a mean-field microkinetic model on optB88-vdW//rev-vdW-DF2 (worse than guessing on published processes) gives thermally driven ALD of Rh on Rh(111) with rhodium 2,4-pentanedionate, Rh(C5H7O2)3, followed by SiH4 (doses: 10 Pa for 2 s then 100 Pa for 10 s, with 5 s purges, acac: acetylacetonate) (remark: this model missed its lab check; the model has no sink for the precursor's carbon, so any that stays limits growth; no growth of Rh, with solid Si favoured; that may be false, as this functional puts deposition too far uphill; not yet steady) a net areal density of Rh atoms added per cycle at 100 °C of 0.00 atoms/nm².